Calculated properties

Calculations on an O atom (bonded to 1 In, 1 Ga and 1 Zn; 2.94 Å from the defect) at an O vacancy holding one H (charge -1; as H on metal; the missing O was bonded to 2 In, 1 Ga and 1 Zn; nearest metals Ga at 1.8 Å, In at 1.9 Å, Zn at 2.6 Å, In at 3.0 Å and Ga at 3.6 Å) in amorphous multicomponent oxide with In, Ga and Zn cations in a mole ratio of 1:3:2 with r²SCAN (remark: not checked against measurements; a learned potential made the glass; it may ionize in a larger cell; metals trap two of the electrons, and in HSE06 such forms are almost never as stable as charge +1; without the cell's charged background, about 0.2 eV higher per unit of positive charge; with the core hole its sign may differ) yield an O 1s binding energy shift in the initial-state approximation, relative to the O mean in the pristine film of 0.07 eV and an initial-state ΔBE(O 1s) vs. the same atom without the defect of 0.17 eV.
With r²SCAN, we obtain for Ga and Y co-doped wurtzite AlN (12.5% and 12.5% of cation sites, respectively) (fully relaxed, single Al36Ga6Y6N48 SQS, single domain) (remark: not checked against measurements) an e33 piezoelectric coefficient of 1.60 C m⁻², an e31 piezoelectric coefficient of -0.64 C m⁻², an e15 piezoelectric coefficient of -0.37 C m⁻² and an e31,f of -1.25 C m⁻².